Formula	Space group	System	Theory	Remark	γ_surf [J/m2]
Sr3MgZn3	Cmcm	(021) surface	r²SCAN	-	0.54
double perovskite Ca2MgWO6	-	(1 0 -1) surface	r²SCAN	-	1.29
BeAl2SiN4	Pc, #7	(0 1 0) surface	r2SCAN+rVV10	-	2.08
Zr2Si	I4/mcm, #140	(3 3 2) surface	r2SCAN+rVV10	-	2.36
Cs2HgTe	Fm-3m, #225	(1 1 0) surface	r2SCAN+rVV10	-	0.27
TaNiAl	Amm2, #38	(1 2 0) surface	r²SCAN	-	2.50
Y2CdPb3	Cmmm, #65	(1 5 1) surface	r²SCAN	-	0.70
Na3AgS2	R-3c, #167	(01-12) surface	r²SCAN	-	0.44
Pd25Ge9	P-3, #147	(11-21) surface	r2SCAN+rVV10	-	1.82
NiHfCl6	P-31c, #163	(0001) surface	r2SCAN+rVV10	-	0.11
Cd2ZrO4	C2/m, #12	(2 0 1) surface	r²SCAN	perhaps lowered by a distortion	0.75
Sr2YIrO6	P21/c	(11-1) surface	r²SCAN	-	1.24